Relaxed structures from a DFT study of the reaction In(CH3)2* → InCH3* + CH3* (decomposition of an adsorbed fragment; the group's CH3 moves to a surface Si atom that is three or more bonds from its site, and its In atom bonds to a surface Si atom that is two bonds from its site) at the two atoms of one dimer (Si-In(CH3)2 and Si-CH3) on otherwise clean Si0.5Ge0.5(001)-2×1, strained to the lattice of Si (−2.0%)

They can include metastable forms and reference structures, such as a clean host or a free molecule. Learned potentials proposed many of the starting structures, and made any amorphous part.

A slab (C3Ge55H43InSi57), relaxed in r2SCAN+rVV10 with the first 64 atoms held:
159
Lattice="15.3748 0 0 0 15.3748 0 0 0 27.5" pbc="T T F"
H 1.922 0.803 6.033
H 5.766 0.766 6
H 9.609 0.803 6.033
H 13.453 0.766 6
H 1.922 3.04 6.033
H 9.609 3.04 6.033
H 5.766 3.078 6
H 13.453 3.078 6
H 1.922 4.647 6.033
H 5.766 4.647 6.033
H 9.609 4.61 6
H 13.453 4.61 6
H 1.922 6.884 6.033
H 5.766 6.884 6.033
H 9.609 6.921 6
H 13.453 6.921 6
H 1.922 8.453 6
H 5.766 8.453 6
H 9.609 8.453 6
H 13.453 8.491 6.033
H 13.453 10.728 6.033
H 1.922 10.765 6
H 5.766 10.765 6
H 9.609 10.765 6
H 1.922 12.335 6.033
H 5.766 12.335 6.033
H 9.609 12.297 6
H 13.453 12.335 6.033
H 1.922 14.571 6.033
H 5.766 14.571 6.033
H 9.609 14.609 6
H 13.453 14.571 6.033
Si 1.922 1.922 7.018
Ge 5.766 1.922 7.018
Si 9.609 1.922 7.018
Ge 13.453 1.922 7.018
Si 1.922 5.766 7.018
Si 5.766 5.766 7.018
Ge 9.609 5.766 7.018
Ge 13.453 5.766 7.018
Ge 1.922 9.609 7.018
Ge 5.766 9.609 7.018
Ge 9.609 9.609 7.018
Si 13.453 9.609 7.018
Si 1.922 13.453 7.018
Si 5.766 13.453 7.018
Ge 9.609 13.453 7.018
Si 13.453 13.453 7.018
Si 0 1.922 8.424
Ge 3.844 1.922 8.424
Si 7.687 1.922 8.424
Ge 11.531 1.922 8.424
Ge 0 5.766 8.424
Si 3.844 5.766 8.424
Ge 7.687 5.766 8.424
Ge 11.531 5.766 8.424
Ge 0 9.609 8.424
Si 3.844 9.609 8.424
Si 7.687 9.609 8.424
Si 11.531 9.609 8.424
Ge 0 13.453 8.424
Ge 3.844 13.453 8.424
Si 7.687 13.453 8.424
Si 11.531 13.453 8.424
Si 7.675 0.001 9.79
Si 15.321 0.028 9.813
Ge 7.648 3.818 9.838
Si 11.562 3.845 9.841
Ge 15.31 3.812 9.845
Si 3.877 3.87 9.795
Ge 3.862 7.684 9.814
Ge 7.678 7.709 9.849
Ge 11.568 7.71 9.827
Si 15.371 7.688 9.808
Ge 3.865 11.504 9.83
Si 7.694 11.531 9.769
Si 11.561 11.542 9.768
Si 15.365 11.534 9.825
Ge 11.549 15.341 9.87
Ge 3.837 15.372 9.882
Si 1.896 7.71 11.116
Si 1.905 11.492 11.138
Si 9.629 11.555 11.065
Si 1.846 0.022 11.155
Ge 1.951 3.81 11.15
Ge 9.619 3.817 11.199
Si 9.64 7.699 11.153
Si 9.557 15.347 11.169
Si 13.477 0.004 11.306
Si 13.41 3.818 11.304
Ge 5.728 3.863 11.329
Ge 13.507 7.717 11.292
Ge 5.821 11.521 11.277
Ge 13.455 11.567 11.276
Ge 5.806 15.371 11.325
Ge 5.758 7.68 11.354
Si 9.675 9.644 12.374
Si 1.916 1.89 12.538
Si 9.587 1.862 12.539
Ge 1.942 5.795 12.499
Si 1.962 9.594 12.47
Ge 1.901 13.436 12.503
Si 9.587 13.418 12.481
Ge 9.561 5.807 12.581
Si 13.43 1.92 12.693
Ge 13.471 5.749 12.745
Si 13.498 9.642 12.707
Si 13.47 13.49 12.737
Ge 5.721 1.926 12.811
Ge 5.765 9.628 12.797
Ge 5.786 13.429 12.804
Ge 5.773 5.765 12.869
Si 7.911 9.639 13.854
Si 0.117 9.609 13.953
Ge 11.465 9.604 13.95
Si 3.698 9.661 14.048
Ge 11.419 13.56 14.007
Ge 0.028 1.844 14.058
Ge 11.456 1.832 14.058
Si 3.692 2.021 14.09
Si 0.098 5.829 14.054
Si 3.746 13.306 14.076
Si 7.819 13.355 14.085
Si 0.039 13.569 14.088
Ge 7.771 2.014 14.154
Ge 3.709 5.727 14.155
Ge 11.475 5.849 14.152
Ge 7.794 5.757 14.272
Si 1 3.845 14.844
Si 1.001 11.591 14.793
Si 10.526 3.837 14.883
Ge 2.864 15.337 14.897
Si 8.729 15.353 14.866
Si 0.753 7.75 15.248
Si 3.156 7.744 15.303
Si 10.79 7.799 15.341
Si 8.388 7.871 15.33
Si 8.412 11.422 15.312
Ge 10.853 11.548 15.25
Ge 3.272 11.495 15.629
Ge 3.251 3.81 15.708
Ge 0.48 15.362 15.701
Ge 11.009 15.359 15.695
Ge 8.292 3.832 15.81
H 0.143 7.788 16.613
H 11.456 11.52 16.668
H 12.649 7.817 16.993
H 4.893 7.671 17.067
C 3.803 7.762 17.073
C 11.561 7.883 17.058
In 7.509 9.668 17.086
H 11.305 8.827 17.544
H 3.404 6.916 17.636
H 3.536 8.686 17.589
H 11.2 7.062 17.682
H 5.322 10.429 18.478
C 6.209 9.882 18.801
H 5.921 8.915 19.207
H 6.729 10.467 19.559

A slab (C3Ge55H41InSi57), relaxed in r2SCAN+rVV10 with the first 64 atoms held:
157
Lattice="15.3748 0 0 0 15.3748 0 0 0 27.5" pbc="T T F"
H 1.922 0.803 6.033
H 5.766 0.766 6
H 9.609 0.803 6.033
H 13.453 0.766 6
H 1.922 3.04 6.033
H 9.609 3.04 6.033
H 5.766 3.078 6
H 13.453 3.078 6
H 1.922 4.647 6.033
H 5.766 4.647 6.033
H 9.609 4.61 6
H 13.453 4.61 6
H 1.922 6.884 6.033
H 5.766 6.884 6.033
H 9.609 6.921 6
H 13.453 6.921 6
H 1.922 8.453 6
H 5.766 8.453 6
H 9.609 8.453 6
H 13.453 8.491 6.033
H 13.453 10.728 6.033
H 1.922 10.765 6
H 5.766 10.765 6
H 9.609 10.765 6
H 1.922 12.335 6.033
H 5.766 12.335 6.033
H 9.609 12.297 6
H 13.453 12.335 6.033
H 1.922 14.571 6.033
H 5.766 14.571 6.033
H 9.609 14.609 6
H 13.453 14.571 6.033
Si 1.922 1.922 7.018
Ge 5.766 1.922 7.018
Si 9.609 1.922 7.018
Ge 13.453 1.922 7.018
Si 1.922 5.766 7.018
Si 5.766 5.766 7.018
Ge 9.609 5.766 7.018
Ge 13.453 5.766 7.018
Ge 1.922 9.609 7.018
Ge 5.766 9.609 7.018
Ge 9.609 9.609 7.018
Si 13.453 9.609 7.018
Si 1.922 13.453 7.018
Si 5.766 13.453 7.018
Ge 9.609 13.453 7.018
Si 13.453 13.453 7.018
Si 0 1.922 8.424
Ge 3.844 1.922 8.424
Si 7.687 1.922 8.424
Ge 11.531 1.922 8.424
Ge 0 5.766 8.424
Si 3.844 5.766 8.424
Ge 7.687 5.766 8.424
Ge 11.531 5.766 8.424
Ge 0 9.609 8.424
Si 3.844 9.609 8.424
Si 7.687 9.609 8.424
Si 11.531 9.609 8.424
Ge 0 13.453 8.424
Ge 3.844 13.453 8.424
Si 7.687 13.453 8.424
Si 11.531 13.453 8.424
Si 7.677 0.001 9.79
Si 15.323 0.028 9.812
Ge 7.648 3.818 9.837
Si 11.561 3.845 9.84
Ge 15.311 3.813 9.845
Si 3.877 3.871 9.795
Ge 3.855 7.683 9.817
Ge 7.674 7.709 9.848
Ge 11.565 7.71 9.826
Si 15.372 7.688 9.808
Ge 3.867 11.504 9.83
Si 7.696 11.532 9.771
Si 11.561 11.543 9.768
Si 15.367 11.534 9.826
Ge 11.547 15.34 9.87
Ge 3.839 15.372 9.88
Ge 1.951 3.808 11.15
Si 1.889 7.71 11.127
Si 1.907 11.492 11.138
Si 9.632 11.555 11.071
Si 1.849 0.023 11.151
Ge 9.618 3.816 11.197
Si 9.636 7.699 11.152
Si 9.558 15.342 11.172
Si 13.478 0.005 11.302
Si 13.41 3.817 11.301
Ge 5.728 3.863 11.328
Ge 13.505 7.716 11.289
Ge 5.823 11.522 11.278
Ge 13.455 11.569 11.275
Ge 5.806 15.372 11.322
Ge 5.753 7.679 11.353
Si 9.669 9.644 12.375
Si 1.916 1.888 12.535
Si 9.586 1.86 12.536
Ge 1.945 5.792 12.509
Si 1.961 9.596 12.481
Ge 1.903 13.439 12.498
Si 9.585 13.412 12.495
Ge 9.558 5.806 12.579
Si 13.431 1.921 12.691
Ge 13.465 5.749 12.741
Si 13.493 9.641 12.702
Si 13.474 13.493 12.734
Ge 5.72 1.925 12.81
Ge 5.764 9.627 12.796
Ge 5.786 13.432 12.804
Ge 5.774 5.763 12.868
Si 7.905 9.635 13.856
Si 0.101 9.611 13.961
Ge 11.467 9.605 13.951
Ge 11.433 13.572 14.015
Ge 0.029 1.843 14.054
Ge 11.455 1.837 14.052
Si 3.691 2.023 14.088
Si 0.083 5.825 14.061
Ge 11.472 5.85 14.15
Si 3.702 9.664 14.052
Si 3.746 13.305 14.074
Si 7.814 13.355 14.094
Si 0.044 13.571 14.081
Ge 7.77 2.013 14.152
Ge 3.716 5.719 14.162
Ge 7.794 5.758 14.271
Si 0.993 3.845 14.846
Si 0.997 11.59 14.791
Si 10.525 3.839 14.88
Ge 2.864 15.337 14.892
Si 8.729 15.354 14.867
Si 0.776 7.746 15.198
Si 3.172 7.743 15.303
Si 10.791 7.8 15.339
Si 8.389 7.869 15.332
Si 8.405 11.419 15.311
Ge 10.856 11.552 15.263
Ge 3.27 11.497 15.631
Ge 3.246 3.804 15.713
Ge 0.48 15.362 15.698
Ge 11.01 15.372 15.695
Ge 8.291 3.832 15.809
H 12.656 7.816 16.984
H 4.905 7.672 17.069
C 3.815 7.761 17.074
C 11.568 7.887 17.053
In 7.518 9.668 17.095
H 11.319 8.837 17.532
H 3.414 6.914 17.634
H 3.544 8.684 17.589
H 11.206 7.073 17.684
H 5.335 10.401 18.513
C 6.23 9.858 18.821
H 5.955 8.884 19.221
H 6.753 10.44 19.58

A slab (C3Ge55H41InSi57), relaxed in r2SCAN+rVV10 with the first 64 atoms held:
157
Lattice="15.3748 0 0 0 15.3748 0 0 0 27.5" pbc="T T F"
H 1.922 0.803 6.033
H 5.766 0.766 6
H 9.609 0.803 6.033
H 13.453 0.766 6
H 1.922 3.04 6.033
H 9.609 3.04 6.033
H 5.766 3.078 6
H 13.453 3.078 6
H 1.922 4.647 6.033
H 5.766 4.647 6.033
H 9.609 4.61 6
H 13.453 4.61 6
H 1.922 6.884 6.033
H 5.766 6.884 6.033
H 9.609 6.921 6
H 13.453 6.921 6
H 1.922 8.453 6
H 5.766 8.453 6
H 9.609 8.453 6
H 13.453 8.491 6.033
H 13.453 10.728 6.033
H 1.922 10.765 6
H 5.766 10.765 6
H 9.609 10.765 6
H 1.922 12.335 6.033
H 5.766 12.335 6.033
H 9.609 12.297 6
H 13.453 12.335 6.033
H 1.922 14.571 6.033
H 5.766 14.571 6.033
H 9.609 14.609 6
H 13.453 14.571 6.033
Si 1.922 1.922 7.018
Ge 5.766 1.922 7.018
Si 9.609 1.922 7.018
Ge 13.453 1.922 7.018
Si 1.922 5.766 7.018
Si 5.766 5.766 7.018
Ge 9.609 5.766 7.018
Ge 13.453 5.766 7.018
Ge 1.922 9.609 7.018
Ge 5.766 9.609 7.018
Ge 9.609 9.609 7.018
Si 13.453 9.609 7.018
Si 1.922 13.453 7.018
Si 5.766 13.453 7.018
Ge 9.609 13.453 7.018
Si 13.453 13.453 7.018
Si 0 1.922 8.424
Ge 3.844 1.922 8.424
Si 7.687 1.922 8.424
Ge 11.531 1.922 8.424
Ge 0 5.766 8.424
Si 3.844 5.766 8.424
Ge 7.687 5.766 8.424
Ge 11.531 5.766 8.424
Ge 0 9.609 8.424
Si 3.844 9.609 8.424
Si 7.687 9.609 8.424
Si 11.531 9.609 8.424
Ge 0 13.453 8.424
Ge 3.844 13.453 8.424
Si 7.687 13.453 8.424
Si 11.531 13.453 8.424
Si 7.683 0 9.792
Si 15.313 0.027 9.817
Ge 7.657 3.817 9.833
Si 11.552 3.843 9.83
Ge 15.301 3.816 9.846
Si 3.882 3.877 9.804
Ge 3.882 7.684 9.809
Ge 7.696 7.711 9.849
Ge 11.561 7.709 9.821
Si 15.365 7.689 9.807
Ge 3.87 11.5 9.836
Si 7.699 11.532 9.764
Si 11.546 11.545 9.766
Si 15.351 11.532 9.831
Ge 11.542 15.339 9.872
Ge 3.843 15.371 9.889
Si 1.905 7.726 11.094
Si 1.899 11.504 11.138
Si 9.62 11.56 11.073
Si 1.842 0.028 11.154
Ge 1.94 3.809 11.158
Ge 9.624 3.82 11.199
Si 9.65 7.715 11.168
Si 9.558 15.331 11.182
Si 13.397 3.801 11.291
Ge 5.742 3.85 11.329
Ge 13.498 7.73 11.286
Ge 5.832 11.527 11.274
Ge 13.437 11.575 11.274
Ge 5.815 15.362 11.33
Si 13.469 15.364 11.312
Ge 5.776 7.683 11.353
Si 9.702 9.659 12.388
Si 9.594 1.862 12.526
Ge 1.987 5.835 12.507
Si 1.996 9.589 12.473
Ge 1.901 13.445 12.514
Si 9.597 13.409 12.509
Si 1.915 1.891 12.555
Ge 9.568 5.811 12.577
Si 13.41 1.912 12.689
Ge 13.411 5.744 12.706
Si 13.403 9.647 12.702
Ge 5.752 1.915 12.818
Ge 5.822 9.635 12.789
Ge 5.824 13.423 12.818
Si 13.418 13.484 12.756
Ge 5.831 5.756 12.852
Si 7.95 9.636 13.871
Si 0.041 9.664 13.911
Si 0.026 5.736 14.028
Si 3.76 9.677 14.034
Ge 11.426 9.754 14.036
Ge 0.004 1.815 14.066
Ge 11.447 1.823 14.061
Si 3.712 2.001 14.084
Si 3.768 13.303 14.068
Si 7.839 13.307 14.133
Ge 11.394 13.416 14.072
Si 0.012 13.552 14.079
Ge 7.807 1.98 14.153
Ge 3.78 5.699 14.152
Ge 11.462 5.873 14.168
Ge 7.825 5.764 14.286
Si 0.932 7.716 14.749
Si 1.037 3.795 14.82
Si 1.032 11.596 14.774
Si 10.536 3.84 14.875
Ge 2.872 15.322 14.901
Si 8.76 15.308 14.88
Si 3.256 7.739 15.268
Si 10.799 7.848 15.331
Si 8.548 11.396 15.315
Si 8.39 7.875 15.363
Ge 3.293 11.49 15.624
Ge 3.273 3.796 15.702
Ge 11.05 11.561 15.709
Ge 0.483 15.333 15.7
Ge 11.034 15.323 15.673
Ge 8.304 3.816 15.805
H 12.654 7.802 16.991
C 3.625 7.772 17.11
C 11.565 7.863 17.054
In 7.497 9.762 17.075
H 4.707 7.714 17.258
H 3.173 6.912 17.607
H 11.204 7.021 17.648
H 3.264 8.689 17.578
H 11.31 8.792 17.57
H 5.23 10.227 18.502
C 6.179 9.777 18.796
H 6.01 8.774 19.182
H 6.636 10.397 19.568

A slab (C3Ge55H41InSi57), relaxed in r2SCAN+rVV10 with the first 64 atoms held:
157
Lattice="15.3748 0 0 0 15.3748 0 0 0 27.5" pbc="T T F"
H 1.922 0.803 6.033
H 5.766 0.766 6
H 9.609 0.803 6.033
H 13.453 0.766 6
H 1.922 3.04 6.033
H 9.609 3.04 6.033
H 5.766 3.078 6
H 13.453 3.078 6
H 1.922 4.647 6.033
H 5.766 4.647 6.033
H 9.609 4.61 6
H 13.453 4.61 6
H 1.922 6.884 6.033
H 5.766 6.884 6.033
H 9.609 6.922 6
H 13.453 6.922 6
H 1.922 8.453 6
H 5.766 8.453 6
H 9.609 8.453 6
H 13.453 8.491 6.033
H 13.453 10.728 6.033
H 1.922 10.765 6
H 5.766 10.765 6
H 9.609 10.765 6
H 1.922 12.335 6.033
H 5.766 12.335 6.033
H 9.609 12.297 6
H 13.453 12.335 6.033
H 1.922 14.571 6.033
H 5.766 14.571 6.033
H 9.609 14.609 6
H 13.453 14.571 6.033
Si 1.922 1.922 7.018
Ge 5.766 1.922 7.018
Si 9.609 1.922 7.018
Ge 13.453 1.922 7.018
Si 1.922 5.766 7.018
Si 5.766 5.766 7.018
Ge 9.609 5.766 7.018
Ge 13.453 5.766 7.018
Ge 1.922 9.609 7.018
Ge 5.766 9.609 7.018
Ge 9.609 9.609 7.018
Si 13.453 9.609 7.018
Si 1.922 13.453 7.018
Si 5.766 13.453 7.018
Ge 9.609 13.453 7.018
Si 13.453 13.453 7.018
Si 0 1.922 8.424
Ge 3.844 1.922 8.424
Si 7.687 1.922 8.424
Ge 11.531 1.922 8.424
Ge 0 5.766 8.424
Si 3.844 5.766 8.424
Ge 7.687 5.766 8.424
Ge 11.531 5.766 8.424
Ge 0 9.609 8.424
Si 3.844 9.609 8.424
Si 7.687 9.609 8.424
Si 11.531 9.609 8.424
Ge 0 13.453 8.424
Ge 3.844 13.453 8.424
Si 7.687 13.453 8.424
Si 11.531 13.453 8.424
Si 7.676 0.002 9.791
Si 15.32 0.029 9.811
Ge 7.66 3.817 9.826
Si 11.6 3.833 9.821
Ge 15.32 3.814 9.849
Si 3.879 3.864 9.777
Ge 3.845 7.694 9.819
Ge 7.674 7.715 9.847
Ge 11.565 7.727 9.827
Si 15.364 7.687 9.816
Ge 3.877 11.5 9.839
Si 7.694 11.527 9.784
Si 11.533 11.528 9.792
Si 15.353 11.534 9.824
Ge 3.843 0 9.883
Ge 11.546 15.35 9.867
Si 1.849 0.026 11.146
Ge 1.972 3.813 11.145
Ge 9.655 3.772 11.138
Si 1.884 7.715 11.139
Si 1.9 11.512 11.12
Si 9.603 11.515 11.129
Si 9.557 0.003 11.17
Si 9.632 7.741 11.15
Si 13.473 0.013 11.299
Ge 5.724 3.833 11.292
Si 13.429 3.813 11.315
Ge 5.747 7.718 11.345
Ge 13.497 7.71 11.3
Ge 5.829 11.509 11.31
Ge 13.443 11.551 11.283
Ge 5.811 15.364 11.331
Ge 9.74 5.78 12.422
Si 1.909 1.894 12.522
Ge 1.939 5.789 12.538
Si 1.903 9.626 12.465
Si 9.547 9.615 12.515
Ge 1.901 13.446 12.498
Si 9.578 13.442 12.462
Si 9.579 1.886 12.562
Si 13.4 1.912 12.708
Si 13.491 9.63 12.728
Si 13.481 13.49 12.714
Ge 5.718 1.925 12.815
Ge 13.509 5.746 12.759
Ge 5.764 5.76 12.766
Ge 5.792 13.429 12.821
Ge 5.788 9.619 12.87
Ge 7.888 5.771 13.912
Ge 0.021 1.861 14.035
Si 0.099 9.541 13.999
Ge 11.46 9.521 13.996
Si 3.675 9.697 14.026
Ge 11.45 13.609 14.002
Ge 11.41 1.874 14.064
Si 3.679 1.984 14.071
Ge 11.482 5.762 14.098
Si 0.105 5.914 14.112
Si 3.742 13.265 14.083
Si 7.846 13.33 14.071
Si 0.036 13.574 14.073
Ge 7.748 2.002 14.198
Ge 3.794 5.631 14.22
Si 7.841 9.672 14.157
Si 0.945 3.885 14.834
Si 2.811 7.688 14.813
Si 0.935 11.566 14.777
Ge 10.52 11.558 14.871
Ge 2.854 15.299 14.886
Si 8.729 15.33 14.88
Si 10.902 3.829 15.333
Si 8.416 7.665 15.3
Si 10.806 7.67 15.341
Ge 8.462 3.981 15.519
Si 0.579 7.761 15.521
Si 8.247 11.537 15.586
Ge 0.472 0 15.689
Ge 11.008 0.004 15.693
Ge 3.201 3.731 15.73
Ge 3.204 11.474 15.658
H 12.802 3.802 16.932
C 11.715 3.76 17.033
In 7.359 5.973 17.018
H 12.633 7.8 17.026
C 11.542 7.805 17.069
H 11.457 2.827 17.538
H 11.217 8.732 17.545
H 11.394 4.592 17.663
H 11.217 6.971 17.695
H 4.885 5.167 17.819
C 5.581 5.888 18.247
H 5.121 6.874 18.298
H 5.864 5.563 19.248

A slab (C3Ge55H41InSi57), relaxed in r2SCAN+rVV10 with the first 64 atoms held:
157
Lattice="15.3748 0 0 0 15.3748 0 0 0 27.5" pbc="T T F"
H 1.922 0.803 6.033
H 5.766 0.766 6
H 9.609 0.803 6.033
H 13.453 0.766 6
H 1.922 3.04 6.033
H 9.609 3.04 6.033
H 5.766 3.078 6
H 13.453 3.078 6
H 1.922 4.647 6.033
H 5.766 4.647 6.033
H 9.609 4.61 6
H 13.453 4.61 6
H 1.922 6.884 6.033
H 5.766 6.884 6.033
H 9.609 6.922 6
H 13.453 6.922 6
H 1.922 8.453 6
H 5.766 8.453 6
H 9.609 8.453 6
H 13.453 8.491 6.033
H 13.453 10.728 6.033
H 1.922 10.765 6
H 5.766 10.765 6
H 9.609 10.765 6
H 1.922 12.335 6.033
H 5.766 12.335 6.033
H 9.609 12.297 6
H 13.453 12.335 6.033
H 1.922 14.571 6.033
H 5.766 14.571 6.033
H 9.609 14.609 6
H 13.453 14.571 6.033
Si 1.922 1.922 7.018
Ge 5.766 1.922 7.018
Si 9.609 1.922 7.018
Ge 13.453 1.922 7.018
Si 1.922 5.766 7.018
Si 5.766 5.766 7.018
Ge 9.609 5.766 7.018
Ge 13.453 5.766 7.018
Ge 1.922 9.609 7.018
Ge 5.766 9.609 7.018
Ge 9.609 9.609 7.018
Si 13.453 9.609 7.018
Si 1.922 13.453 7.018
Si 5.766 13.453 7.018
Ge 9.609 13.453 7.018
Si 13.453 13.453 7.018
Si 0 1.922 8.424
Ge 3.844 1.922 8.424
Si 7.687 1.922 8.424
Ge 11.531 1.922 8.424
Ge 0 5.766 8.424
Si 3.844 5.766 8.424
Ge 7.687 5.766 8.424
Ge 11.531 5.766 8.424
Ge 0 9.609 8.424
Si 3.844 9.609 8.424
Si 7.687 9.609 8.424
Si 11.531 9.609 8.424
Ge 0 13.453 8.424
Ge 3.844 13.453 8.424
Si 7.687 13.453 8.424
Si 11.531 13.453 8.424
Si 7.676 0.002 9.791
Si 15.32 0.029 9.811
Ge 7.66 3.817 9.826
Si 11.6 3.833 9.821
Ge 15.32 3.814 9.849
Si 3.879 3.864 9.777
Ge 3.844 7.694 9.819
Ge 7.673 7.715 9.847
Ge 11.565 7.727 9.827
Si 15.364 7.687 9.816
Ge 3.877 11.5 9.839
Si 7.693 11.527 9.784
Si 11.533 11.528 9.792
Si 15.354 11.534 9.824
Ge 3.843 0 9.883
Ge 11.547 15.35 9.867
Si 1.848 0.024 11.147
Ge 1.972 3.811 11.143
Ge 9.654 3.773 11.139
Si 1.884 7.713 11.138
Si 1.9 11.508 11.12
Si 9.603 11.516 11.128
Si 9.557 0.004 11.169
Si 9.631 7.741 11.151
Si 13.473 0.013 11.3
Ge 5.724 3.834 11.292
Si 13.429 3.814 11.316
Ge 5.746 7.718 11.344
Ge 13.497 7.71 11.301
Ge 5.829 11.509 11.31
Ge 13.443 11.551 11.284
Ge 5.81 15.364 11.33
Ge 9.741 5.781 12.425
Si 1.909 1.893 12.522
Ge 1.939 5.787 12.536
Si 1.901 9.622 12.466
Si 9.546 9.616 12.514
Ge 1.9 13.444 12.498
Si 9.577 13.443 12.461
Si 9.58 1.886 12.562
Si 13.401 1.914 12.708
Si 13.492 9.63 12.729
Si 13.481 13.49 12.714
Ge 5.716 1.925 12.814
Ge 13.51 5.747 12.76
Ge 5.762 5.761 12.767
Ge 5.791 13.429 12.821
Ge 5.786 9.619 12.871
Ge 7.887 5.778 13.914
Ge 0.022 1.864 14.035
Si 0.099 9.538 14.003
Ge 11.46 9.522 13.995
Si 3.674 9.698 14.028
Ge 11.45 13.61 14.001
Ge 11.41 1.875 14.065
Si 3.678 1.987 14.072
Ge 11.484 5.766 14.101
Si 0.107 5.914 14.111
Si 3.741 13.265 14.084
Si 7.845 13.331 14.07
Si 0.035 13.574 14.074
Ge 7.746 2 14.194
Ge 3.792 5.629 14.219
Si 7.841 9.671 14.156
Si 0.949 3.886 14.835
Si 2.805 7.687 14.808
Si 0.933 11.565 14.778
Ge 10.518 11.559 14.869
Ge 2.854 15.301 14.885
Si 8.73 15.33 14.879
Si 10.904 3.831 15.334
Si 8.418 7.669 15.307
Si 10.807 7.674 15.342
Ge 8.464 3.978 15.512
Si 0.578 7.758 15.528
Si 8.245 11.538 15.585
Ge 0.472 0.001 15.688
Ge 11.008 0.005 15.693
Ge 3.205 3.732 15.736
Ge 3.202 11.474 15.66
H 12.798 3.791 16.945
C 11.71 3.758 17.037
In 7.326 5.955 16.983
H 12.638 7.81 17.02
C 11.547 7.809 17.069
H 11.44 2.827 17.54
H 4.734 6.544 17.528
H 11.22 8.735 17.548
H 11.391 4.592 17.664
H 11.229 6.972 17.694
C 5.461 5.951 18.086
H 5.09 4.936 18.206
H 5.625 6.412 19.061

A slab (C3Ge55H41InSi57), relaxed in r2SCAN+rVV10 with the first 64 atoms held:
157
Lattice="15.3748 0 0 0 15.3748 0 0 0 27.5" pbc="T T F"
H 1.922 0.803 6.033
H 5.766 0.766 6
H 9.609 0.803 6.033
H 13.453 0.766 6
H 1.922 3.04 6.033
H 9.609 3.04 6.033
H 5.766 3.078 6
H 13.453 3.078 6
H 1.922 4.647 6.033
H 5.766 4.647 6.033
H 9.609 4.61 6
H 13.453 4.61 6
H 1.922 6.884 6.033
H 5.766 6.884 6.033
H 9.609 6.922 6
H 13.453 6.922 6
H 1.922 8.453 6
H 5.766 8.453 6
H 9.609 8.453 6
H 13.453 8.491 6.033
H 13.453 10.728 6.033
H 1.922 10.765 6
H 5.766 10.765 6
H 9.609 10.765 6
H 1.922 12.335 6.033
H 5.766 12.335 6.033
H 9.609 12.297 6
H 13.453 12.335 6.033
H 1.922 14.571 6.033
H 5.766 14.571 6.033
H 9.609 14.609 6
H 13.453 14.571 6.033
Si 1.922 1.922 7.018
Ge 5.766 1.922 7.018
Si 9.609 1.922 7.018
Ge 13.453 1.922 7.018
Si 1.922 5.766 7.018
Si 5.766 5.766 7.018
Ge 9.609 5.766 7.018
Ge 13.453 5.766 7.018
Ge 1.922 9.609 7.018
Ge 5.766 9.609 7.018
Ge 9.609 9.609 7.018
Si 13.453 9.609 7.018
Si 1.922 13.453 7.018
Si 5.766 13.453 7.018
Ge 9.609 13.453 7.018
Si 13.453 13.453 7.018
Si 0 1.922 8.424
Ge 3.844 1.922 8.424
Si 7.687 1.922 8.424
Ge 11.531 1.922 8.424
Ge 0 5.766 8.424
Si 3.844 5.766 8.424
Ge 7.687 5.766 8.424
Ge 11.531 5.766 8.424
Ge 0 9.609 8.424
Si 3.844 9.609 8.424
Si 7.687 9.609 8.424
Si 11.531 9.609 8.424
Ge 0 13.453 8.424
Ge 3.844 13.453 8.424
Si 7.687 13.453 8.424
Si 11.531 13.453 8.424
Si 7.673 0 9.789
Si 15.318 0.028 9.811
Ge 7.653 3.818 9.837
Si 11.572 3.847 9.839
Ge 15.317 3.816 9.849
Si 3.888 3.871 9.79
Ge 3.849 7.683 9.821
Ge 11.567 7.711 9.829
Si 15.365 7.687 9.817
Ge 3.869 11.505 9.826
Si 7.697 11.529 9.77
Si 11.561 11.541 9.772
Si 15.355 11.535 9.823
Ge 7.68 7.71 9.852
Ge 11.543 15.341 9.867
Ge 3.837 15.371 9.881
Si 1.845 0.027 11.148
Ge 1.97 3.813 11.145
Si 1.887 7.714 11.138
Si 1.902 11.51 11.117
Si 9.629 11.55 11.072
Ge 9.628 3.812 11.189
Si 9.64 7.704 11.162
Si 9.553 15.344 11.167
Si 13.471 0.005 11.299
Si 13.418 3.826 11.31
Ge 5.732 3.852 11.329
Ge 5.751 7.675 11.349
Ge 13.499 7.72 11.303
Ge 5.821 11.521 11.276
Ge 13.453 11.561 11.287
Ge 5.803 15.366 11.323
Si 9.689 9.645 12.394
Si 1.917 1.894 12.525
Si 9.587 1.861 12.532
Ge 1.913 5.79 12.537
Si 1.923 9.625 12.464
Ge 1.887 13.443 12.495
Si 9.574 13.416 12.481
Ge 9.564 5.798 12.568
Si 13.426 1.921 12.685
Si 13.504 9.639 12.73
Si 13.453 13.496 12.732
Ge 5.721 1.916 12.813
Ge 13.489 5.753 12.762
Ge 5.775 9.619 12.79
Ge 5.777 13.425 12.806
Ge 5.787 5.761 12.862
Si 7.914 9.623 13.866
Ge 0.03 1.876 14.033
Si 0.116 9.556 13.988
Ge 11.472 9.609 13.985
Si 3.699 9.699 14.027
Ge 11.403 13.543 14.004
Ge 11.455 1.829 14.053
Si 3.685 1.997 14.081
Ge 7.776 2 14.145
Ge 11.476 5.844 14.137
Si 0.086 5.928 14.121
Si 3.732 13.279 14.07
Si 7.807 13.339 14.092
Si 0.022 13.586 14.076
Ge 3.759 5.632 14.218
Ge 7.805 5.741 14.263
Si 0.939 3.901 14.843
Si 2.808 7.696 14.815
Si 0.941 11.583 14.77
Si 10.528 3.835 14.876
Ge 2.852 15.312 14.883
Si 8.724 15.336 14.865
Si 8.401 7.837 15.329
Si 10.796 7.778 15.346
Si 8.412 11.415 15.329
Ge 10.862 11.552 15.3
Si 0.578 7.784 15.52
Ge 3.215 11.489 15.646
Ge 0.47 0.011 15.687
Ge 3.194 3.744 15.748
Ge 11.003 15.357 15.686
Ge 8.293 3.817 15.806
In 7.306 9.631 16.944
H 12.645 7.837 17.012
H 12.744 11.493 17.015
C 11.556 7.772 17.07
C 11.665 11.628 17.097
H 4.705 9.197 17.548
H 11.46 12.606 17.535
H 11.292 6.847 17.588
H 11.189 8.611 17.663
H 11.251 10.854 17.741
C 5.534 9.521 18.18
H 5.297 10.492 18.609
H 5.692 8.784 18.967
